Calculated properties

HSE06 run on CoFe4Mn2Ni2Pd3 in No. 25 finished: magnetic moment per atom = 2.09 Bohr magnetons per atom
PBEsol run on Na2IrO4 in C2/m, (001) surface, 5.2 Å film finished: magnetic moment per atom = 0.14 Bohr magnetons per atom
r2SCAN run on RhCo3Pt2 in P-3m1, (10-10) surface, 9.2 Å film finished: magnetic moment per atom = 1.28 Bohr magnetons per atom
HSE06 run on Fe2Ga3(0001) surface in No. 164, film 14.6 angstroms in thickness finished: magnetic moment per atom = 1.08 Bohr magnetons per atom
WC run on CuDySb2 in No. 129 finished: magnetic moment per atom = 1.17 Bohr magnetons per atom
LDA run on L10 NiFe in P4/mmm finished: magnetic moment per atom = 1.63 Bohr magnetons per atom; vs measured: Fe0.5Ni0.5 (alloy, Fm-3m): saturation moment per atom = 1.56 μB (single crystal, 300 K, disordered, volume magnetization)
LDA run on Cl4GeMn in No. 12 finished: magnetic moment per atom = 0.83 Bohr magnetons per atom
r2SCAN+rVV10 run on Ni3Pt(10-10) surface in No. 166, film 4.5 angstroms in thickness finished: magnetic moment per atom = 0.76 Bohr magnetons per atom